optB88-vdW run on tetragonal CuMg₄Pt [I422, No. 97], (100) slab, d_slab = 6.4 Å (remark: doubtful: it includes the strain energy of another functional's geometry) finished: surface energy = 1.12 J/m2
DFT-LDA run on rhombohedral HfNZr₂ [R3̄m, No. 166], (112̄0) slab, d_slab = 6.4 Å (remark: doubtful: it includes the strain energy of another functional's geometry) finished: surface energy = 2.35 J/m2
HSE06 hybrid DFT run on AuCuSi [F-43m], (110) surface, 10.1 Å film (remark: doubtful: it includes the strain energy of another functional's geometry) finished: surface energy = 0.90 J/m2
SevenNet-0 (machine-learned potential) run on monoclinic MoTi₄ [P2₁/m, No. 11], (010) slab, d_slab = 8.7 Å (remark: doubtful) finished: surface energy = 1.81 J/m2
PET-OMat-S (machine-learned potential) run on monoclinic Co₂NiSe₄, (001) slab, d_slab = 5.3 Å finished: surface energy = 0.64 J/m2
DFT (PBEsol) run on monoclinic Pb₄Se₄SnTe [Cm, No. 8], (010) slab, d_slab = 4.3 Å finished: surface energy = 0.27 J/m2
DFT (PBEsol) run on VPt [P4/mmm], (101) surface, 11.0 Å film finished: surface energy = 2.49 J/m2
PET-OMat-S (machine-learned potential) run on LaNiCuGa [R3m], (11-20) surface, 6.3 Å film finished: surface energy = 1.11 J/m2
HSE12 run on hexagonal ruthenium(VI) oxide (RuO₃) [P6₃22, No. 182], (112̄0) slab, d_slab = 7.1 Å (remark: doubtful: it includes the strain energy of another functional's geometry) finished: surface energy = 0.00 J/m2
MACE-MPA-0 (machine-learned potential) run on Zr2Fe3Si [P63/mmc], (10-10) surface, 4.3 Å film finished: surface energy = 2.15 J/m2
vdW-DF-cx run on LaRuFeSi2 [I-4m2], (100) surface, 8.2 Å film (remark: doubtful: it includes the strain energy of another functional's geometry) finished: surface energy = 2.23 J/m2
r2SCAN+SOC run on tetragonal ordered Cd₀.₂₅Hg₀.₅Zn₀.₂₅S [I4̄2m, No. 121], (100) slab, d_slab = 14.3 Å (remark: doubtful: it includes the strain energy of another functional's geometry) finished: surface energy = 0.69 J/m2
DFT (PBEsol) run on orthorhombic Ir₆Ti₅V [Immm, No. 71], (001) slab, d_slab = 6.1 Å finished: surface energy = 2.77 J/m2
vdW-DF2 run on tetragonal IrNi₄Sc₅ [P4/mmm, No. 123], (110) slab, d_slab = 4.4 Å (remark: doubtful: it includes the strain energy of another functional's geometry) finished: surface energy = 1.12 J/m2
PET-OMat-S (machine-learned potential) run on tetragonal Ag₃La₄Sn [I4/mmm, No. 139], (100) slab, d_slab = 13.5 Å finished: surface energy = 0.63 J/m2
HSE03 run on rhombohedral C₂NbV₂ [R3̄m, No. 166], (112̄0) slab, d_slab = 9.0 Å (remark: doubtful: it includes the strain energy of another functional's geometry) finished: surface energy = 3.39 J/m2